crystal & system & functional & result \\
\hline
the gas-phase oxidative addition Rh(CH2CHCH2)(CO)2 + GeH4 → RhH(CH2CHCH2)(GeH3)(CO)2 & - & ωB97X-D3(BJ) & transition-state entropy at 298 K and 1 bar (relative to the separated reactants, singlet path) -150.3 J/(mol K); zero-point contribution to the transition-state enthalpy (relative to the separated reactants, singlet path) 5.8 kJ/mol \\
gas-phase oxidative addition RhCp + PH3 → RhH(PH2)Cp & - & ωB97X-D3(BJ) & transition-state entropy at 298 K and 1 bar (relative to the separated reactants, triplet path, step 2 of 2) -136.9 J/(mol K); zero-point contribution to the transition-state enthalpy (relative to the separated reactants, triplet path, step 2 of 2) 2.1 kJ/mol \\
the gas-phase protolysis Ru(Me-amd)2(CO)2 + HCl → Ru(Me-amd)Cl(CO)2 + HMe-amd & HMe-amd: N,N'-dimethylacetamidine, Me-amd: N,N'-dimethylacetamidinate & ωB97X-D3(BJ) & transition-state entropy at 298 K and 1 bar (relative to the separated reactants, singlet path, step 2 of 2) -167.6 J/(mol K); zero-point contribution to the transition-state enthalpy (relative to the separated reactants, singlet path, step 2 of 2) 16.8 kJ/mol \\
reaction of IrCl(CO)3 with Si2Cl6 to form Ir(SiCl3)(CO)3 and SiCl4 in the gas phase & - & ωB97X-D3(BJ) & transition-state entropy at 298 K and 1 bar (relative to the separated reactants, singlet path, step 1 of 2) -202.4 J/(mol K); zero-point contribution to the transition-state enthalpy (relative to the separated reactants, singlet path, step 1 of 2) 2.5 kJ/mol \\